## amorphous Hf53Al25Zr22 oxide
r2SCAN+rVV10 results
remark: a learned potential made the glass
harmonic lattice specific heat C_V at 500 K: 0.417 J/g·K
harmonic lattice specific heat C_V at 600 K: 0.433 J/g·K